First-principles data

r2SCAN run on MoO2Cl2·H2O in Pmn2_1, orthorhombic finished: formation energy = -1.4 eV atom⁻¹ [experiment: MoO2Cl2(H2O) (phase not stated): formation enthalpy -245.4 kcal/mol (298 K)]
the Bethe-Salpeter equation (on r2SCAN's bands) run on LiBa(CO3)F in P-6c2, hexagonal finished: Bethe-Salpeter binding energy E_b of the first singlet exciton = 2.286 eV, offset of the lowest optically bright exciton above S_1 = 2124 meV, total oscillator strength density of the lowest-lying bright exciton = 0.49 per nm³, first bright exciton's oscillator strength in its most strongly absorbed polarisation = 0.7 per nm³, exciton singlet–triplet splitting = 292.3 meV
r2SCAN run on Th3HgC in Pm-3m finished: volume = 26 A^3/atom
r2SCAN run on Sc3Mg in P6_3/mmc, hexagonal finished: formation energy = 0.0 eV atom⁻¹
r2SCAN with spin-orbit coupling run on Mg2PoI2 in R-3m, rhombohedral finished: r2SCAN+SOC band gap = 0.85 eV
r2SCAN run on YPt2Al2 in P4/nmm, tetragonal finished: formation energy = -1.2 eV atom⁻¹
r2SCAN, for the best-conducting or the mean polarisation run on SrMgAl2 in Cmcm finished: lowest plasmon energy ħω_p (highest-conductivity or averaged polarization) = 11.41 eV
r2SCAN run on LaAu5 in P6/mmm, hexagonal finished: net spin moment = 0.0 μB per atom